Simulation summary

Calculations on Mn substituting for Bi (site 3 of 3) in Bi3SbSe2Te4 (Cm) (1 in 9) with PBE+D3(BJ) (remark: doubtful) yield a net magnetic moment of the simulation cell (spin only) of 3.993 μ_B.
With r²SCAN, we obtain for a Se substitutional on N in willemite-II trisilicon tetranitride (I-43d, no. 220) (1/16 substitution) (remark: doubtful) a net magnetic moment of the simulation cell (spin only) of 0.134 μ_B and a maximum local spin moment of 0.007 μ_B.
Calculations on a neutral N monovacancy in CuAu-ordered AlGaN2 (supercell of 32 atoms) with GGA-PBEsol yield a net magnetic moment of the simulation cell (spin only) of 0.947 μ_B and a maximum local spin moment of 0.057 μ_B.
With GGA-PBEsol, we obtain for a P substitutional on O (next to 3 Sn) in hafnium tin oxide HfSnO4 (P-3m1, no. 164) (1/16 substitution) a net magnetic moment of the simulation cell (spin only) of 1 μ_B and a maximum local spin moment of 0.507 μ_B.
With DFT-LDA, we obtain for a Zn substitutional on Al in ScGaAlInO6 (R3, no. 146) (1/4 substitution) a net magnetic moment of the simulation cell (spin only) of 1 μ_B and a maximum local spin moment of 0.118 μ_B.
With GGA-PBE, we obtain for a Ge substitutional on Mn in calcium manganese oxide CaMn2O4 (Fddd, no. 70) (1/8 substitution) a net magnetic moment of the simulation cell (spin only) of 5 μ_B and a maximum local spin moment of 4.346 μ_B.
Calculations on an As substitutional on Te (site 1 of 3) in W2SeTe3 (P3m1, no. 156) (16.7% As doping) with r²SCAN+rVV10 (remark: doubtful) yield a net magnetic moment of the simulation cell (spin only) of 0.405 μ_B and a maximum local spin moment of 0.199 μ_B.
Calculations on a neutral N monovacancy (site 3 of 3) in aluminum gallium nitride Al5GaN6 (P31m, no. 157) (supercell of 36 atoms) with GGA-PBEsol yield a net magnetic moment of the simulation cell (spin only) of 0.998 μ_B and a maximum local spin moment of 0.175 μ_B.
Calculations on a neutral As monovacancy in Li6SbAs (R-3m, no. 166) (supercell of 32 atoms) with r²SCAN (remark: doubtful) yield a net magnetic moment of the simulation cell (spin only) of 1 μ_B.
Calculations on a neutral N vacancy (site 6 of 8) in In3Al5N8 (Pm) (32-atom cell) with GGA-PBEsol (remark: doubtful) yield a net magnetic moment of the simulation cell (spin only) of 0.170 μ_B and a maximum local spin moment of 0.005 μ_B.
Calculations on Sb substituting for Se in a sheet of Sn2PtS4Se2 (1 in 6) with GGA-PBEsol (remark: doubtful) yield a net magnetic moment of the simulation cell (spin only) of 0.998 μ_B.
With optB86b-vdW, we obtain for a Cd substitutional on Al (site 4 of 6) in Al2PAs (P3m1, no. 156) (1/24 substitution) (remark: doubtful) a net magnetic moment of the simulation cell (spin only) of 0.480 μ_B and a maximum local spin moment of 0.039 μ_B.
With GGA-PBEsol, we obtain for a neutral Ni monovacancy in CuAu-type NiPt (supercell of 32 atoms) (remark: doubtful) a net magnetic moment of the simulation cell (spin only) of 16.14 μ_B.
With TPSS, we obtain for an I substitutional on Se (site 2 of 5) in Hf3ZrSe5Te3 (Pm, no. 6) (1/10 substitution) (remark: doubtful) a net magnetic moment of the simulation cell (spin only) of 0.417 μ_B and a maximum local spin moment of 0.062 μ_B.
Calculations on neutral H in an interstitial position in Ga6P5As (P3m1, no. 156) (supercell of 48 atoms) with GGA-PBEsol (remark: doubtful) yield a net magnetic moment of the simulation cell (spin only) of 0.496 μ_B and a maximum local spin moment of 0.014 μ_B.
Calculations on N substituting for C (site 2 of 3) in SnC (P63mc) (1 in 24) with r²SCAN (remark: doubtful: the moment doesn't fit the electron count, so bands are partly filled on this k-mesh) yield a net magnetic moment of the simulation cell (spin only) of 0.556 μ_B and a maximum local spin moment of 0.074 μ_B.